First-principles data

formula & symmetry & case & method & energy of the cheapest swap of Bi and Ca [eV] \\
\hline
tetragonal BiLaCa & I4/mmm, No. 139 & elements: Bi and Ca & r2SCAN meta-GGA & 3.34 \\